DFT results

r2SCAN predicts that SrMgInZn in R3m has a density ρ of 4.388 g/cm³, an average distance from each atom to its closest neighbor of 2.957 Å, an a of 4.709 Å, a unit-cell edge length c of 17.27 Å and an average distance from the In site to its 10 nearest neighbors of 3.179 Å.
r2SCAN predicts that K3HF2 in P-3m1 has a density ρ of 2.185 g/cm³, an average distance from each atom to its closest neighbor of 2.691 Å, an a of 3.826 Å, a unit-cell edge length c of 9.371 Å and an average distance from the K site to its 6 nearest neighbors of 2.706 Å.
r2SCAN gives Rb2LaScS4 in P2/m a density ρ of 3.621 g/cm³, an average distance from each atom to its closest neighbor of 2.860 Å, an a of 7.092 Å, a length of lattice vector b of 4.091 Å, a unit-cell edge length c of 7.987 Å and a conventional unit-cell parameter β of 107.1 degrees.
r2SCAN predicts that Ba7SrO8 in P-6m2 has a density ρ of 6.080 g/cm³, an average distance from each atom to its closest neighbor of 2.696 Å, an a of 7.518 Å, a unit-cell edge length c of 6.566 Å, a mean nearest-neighbour (NN) distance of barium for a coordination number of 6 of 2.729 Å and a mean nearest-neighbour (NN) distance of strontium for a coordination number of 6 of 2.668 Å.